DFT results

| crystal | space group | system | method | result |
|---|---|---|---|---|
| gamma'-CMo | - | - | HSE | density of electronic states g(E) within roughly 0.2 eV on either side of the Fermi level 0.271 states/eV per atom |
| Ca2Rh | I4/mmm | - | TM | density of electronic states g(E) within roughly 0.2 eV on either side of the Fermi level 0.542 states/eV per atom; Fermi-surface average of vF 5.790 10⁵ m/s |
| infinite-layer CaCuO₂ | - | biaxially strained by +0.8% in the (110) plane | r²SCAN | density of electronic states g(E) within roughly 0.2 eV on either side of the Fermi level 0.173 states/eV per atom; Fermi-surface average of vF 6.813 10⁵ m/s; orientationally averaged unscreened plasma frequency 4.327 eV; orientationally averaged ρλ figure of merit 18.70 10⁻¹⁶ Ω m²; E(ε) − E(0) 1.332 meV per atom; mean in-plane normal stress in the tension-positive convention 2.259 GPa |
| NbS | P6̄m2, #187 | (101̄0) biaxial strain, ε∥ = +2%, ε⊥ = 0 | r2SCAN+rVV10 | density of electronic states g(E) within roughly 0.2 eV on either side of the Fermi level 0.638 states/eV per atom; Fermi-surface average of vF 5.575 10⁵ m/s; E(ε) − E(0) 16.93 meV per atom; mean in-plane normal stress in the tension-positive convention 8.555 GPa |
| VW₂ | I4/mmm, #139 | sheared by +3% between the [001] and [110] axes | r2SCAN+SOC | density of electronic states g(E) within roughly 0.2 eV on either side of the Fermi level 0.450 states/eV per atom; Fermi-surface average of vF 6.520 10⁵ m/s; E(ε) − E(0) 3.740 meV per atom; shear stress 2.756 GPa |
| LaPtRhY | Amm2, #38 | - | HSE | density of electronic states g(E) within roughly 0.2 eV on either side of the Fermi level 0.483 states/eV per atom; Fermi-surface average of vF 5.036 10⁵ m/s |
| AlCuNiZn | P4mm, #99 | - | HISS+SOC | density of electronic states g(E) within roughly 0.2 eV on either side of the Fermi level 0.238 states/eV per atom; Fermi-surface average of vF 11.49 10⁵ m/s |
| YCuPdIn | F-43m | on the lattice of YPtPdIn | LDA | density of electronic states g(E) within roughly 0.2 eV on either side of the Fermi level 0.582 states/eV per atom; Fermi-surface average of vF 5.533 10⁵ m/s |